Formula, Method, Result
α-ThSiO4 (100)/cubic CdTe (110), r2SCAN+rVV10 with HSE06 band edges, valence band lineup (film measured from the substrate) -3.14 eV; conduction band lineup (film measured from the substrate) 2.37 eV
Fm-3m MgO(100) on R-3m CuCrO2(1-102), r2SCAN+rVV10 with HSE06 band edges, valence band lineup (film measured from the substrate) -1.94 eV; conduction band lineup (film measured from the substrate) 1.49 eV
hexagonal WSe2 (0001)/cubic RbI (100), r2SCAN+rVV10 with HSE06 band edges, valence band lineup (film measured from the substrate) 1.03 eV; conduction band lineup (film measured from the substrate) -2.16 eV
cubic CdSe (100)/SnSe (010) [Cmcm], r2SCAN+rVV10 with HSE06 band edges, valence band lineup (film measured from the substrate) -0.844 eV; conduction band lineup (film measured from the substrate) 0.0571 eV
cubic GaAs (110)/tetragonal CdSiAs2 (110), r2SCAN+rVV10 with HSE06 band edges, valence band lineup (film measured from the substrate) 0.219 eV; conduction band lineup (film measured from the substrate) 0.0713 eV
cubic InAs (110)/cubic PbTe (100), r2SCAN+rVV10 with HSE06 band edges, valence band lineup (film measured from the substrate) -0.184 eV; conduction band lineup (film measured from the substrate) -0.279 eV
hexagonal GaN (11-20)/rhombohedral MgTiO3 (01-12), r2SCAN+rVV10 with HSE06 band edges, valence band lineup (film measured from the substrate) 1.78 eV; conduction band lineup (film measured from the substrate) -0.287 eV
"tetragonal MgF2 (100)/orthorhombic NaAlF4 (010), lattice match 2", r2SCAN+rVV10 with HSE06 band edges, valence band lineup (film measured from the substrate) -1.30 eV; conduction band lineup (film measured from the substrate) -0.961 eV
"hexagonal AlN (10-10)/orthorhombic AlInN2 (100) [wurtzite (11-20)], lattice match 2", r2SCAN+rVV10 with HSE06 band edges, valence band lineup (film measured from the substrate) -0.259 eV; conduction band lineup (film measured from the substrate) 2.87 eV
cubic CsCl (100)/tetragonal Pb2ZrTiO6 (110) [perovskite (100)], r2SCAN+rVV10 with HSE06 band edges, valence band lineup (film measured from the substrate) -2.57 eV
"cubic NaBr (100)/tetragonal LaOBr (001), lattice match 2", r2SCAN+rVV10 with HSE06 band edges, valence band lineup (film measured from the substrate) 0.831 eV; conduction band lineup (film measured from the substrate) 1.14 eV
orthorhombic SnS (100)/α-GaGeTe (0001), r2SCAN+rVV10 with HSE06 band edges, valence band lineup (film measured from the substrate) 0.0190 eV; conduction band lineup (film measured from the substrate) 0.444 eV
wolframite InNbO4 (010)/monoclinic Te2O5 (001), r2SCAN+rVV10 with HSE06 band edges, valence band lineup (film measured from the substrate) 0.203 eV; conduction band lineup (film measured from the substrate) 1.74 eV
tetragonal SnO2 (100)/wurtzite-derived Zn2PN3 (100), r2SCAN+rVV10 with HSE06 band edges, valence band lineup (film measured from the substrate) -2.32 eV; conduction band lineup (film measured from the substrate) -3.68 eV
4H-CdBr2 (0001) [4H polytype]/c-BN (110), r2SCAN+rVV10 with HSE06 band edges, valence band lineup (film measured from the substrate) -0.0452 eV; conduction band lineup (film measured from the substrate) -1.95 eV
Cc Ga2Se3(010) on Pnma La2TiO5(001), r2SCAN+rVV10 with HSE06 band edges, valence band lineup (film measured from the substrate) 1.80 eV; conduction band lineup (film measured from the substrate) -1.24 eV
Fm-3m NaF(100) on P21/c LaVO4(010), r2SCAN+rVV10 with HSE06 band edges, valence band lineup (film measured from the substrate) -1.23 eV; conduction band lineup (film measured from the substrate) 2.48 eV
rock-salt MgO (100)/tetragonal Ga2Te5 (121), r2SCAN+rVV10 with HSE06 band edges, valence band lineup (film measured from the substrate) -2.05 eV; conduction band lineup (film measured from the substrate) 3.15 eV
Pnma Ca2Si(100) on Pnma SrCaSi(100), r2SCAN+rVV10 with HSE06 band edges, valence band lineup (film measured from the substrate) 0.208 eV; conduction band lineup (film measured from the substrate) 0.0430 eV
trigonal MgCl2 (0001)/rhombohedral NiCl2 (0001), r2SCAN+rVV10 with HSE06 band edges, valence band lineup (film measured from the substrate) -0.710 eV; conduction band lineup (film measured from the substrate) 2.06 eV
cubic NaCl (100)/stannite Ag2ZnSnS4 (001), r2SCAN+rVV10 with HSE06 band edges, valence band lineup (film measured from the substrate) -2.44 eV; conduction band lineup (film measured from the substrate) 2.92 eV
"trigonal MgCl2 (0001)/tetragonal AgInSe2 (103), lattice match 2", r2SCAN+rVV10 with HSE06 band edges, valence band lineup (film measured from the substrate) -2.99 eV; conduction band lineup (film measured from the substrate) 3.13 eV
Pna21 BeSiN2(010) on Pnma Ca2Sn(100), r2SCAN+rVV10 with HSE06 band edges, valence band lineup (film measured from the substrate) -3.62 eV; conduction band lineup (film measured from the substrate) 2.51 eV
cubic CsCl (110)/tetragonal Bi2O2Te (103), r2SCAN+rVV10 with HSE06 band edges, valence band lineup (film measured from the substrate) -2.76 eV; conduction band lineup (film measured from the substrate) 3.62 eV
"hexagonal BeO (10-10)/L-Mg2NF (101), lattice match 2", r2SCAN+rVV10 with HSE06 band edges, valence band lineup (film measured from the substrate) -2.66 eV; conduction band lineup (film measured from the substrate) 3.27 eV
Fm-3m Na2O(111) on R-3m MgCN2(01-12), r2SCAN+rVV10 with HSE06 band edges, valence band lineup (film measured from the substrate) 0.346 eV; conduction band lineup (film measured from the substrate) -1.09 eV
cubic PbS (100)/cubic GaP (110), r2SCAN+rVV10 with HSE06 band edges, valence band lineup (film measured from the substrate) 0.677 eV; conduction band lineup (film measured from the substrate) -1.09 eV
Fm-3m Na2O(111) on P-3m1 Cs2PtC2(10-10), r2SCAN+rVV10 with HSE06 band edges, valence band lineup (film measured from the substrate) -1.22 eV; conduction band lineup (film measured from the substrate) 0.856 eV
rhombohedral AlF3 (10-11)/aragonite-type LaBO3 (100), r2SCAN+rVV10 with HSE06 band edges, valence band lineup (film measured from the substrate) -3.05 eV; conduction band lineup (film measured from the substrate) 0.966 eV
orthorhombic CrSBr (001)/TiO2 (101) [P4_2/mnm], r2SCAN+rVV10 with HSE06 band edges, valence band lineup (film measured from the substrate) -0.115 eV; conduction band lineup (film measured from the substrate) -1.76 eV
cubic BaSnO3 (100)/monoclinic Ga2O3 (100), r2SCAN+rVV10 with HSE06 band edges, valence band lineup (film measured from the substrate) 0.442 eV; conduction band lineup (film measured from the substrate) -1.14 eV
"rock-salt LiF (100)/cubic CoAl2O4 (110), lattice match 2", r2SCAN+rVV10 with HSE06 band edges, valence band lineup (film measured from the substrate) -4.31 eV; conduction band lineup (film measured from the substrate) 2.45 eV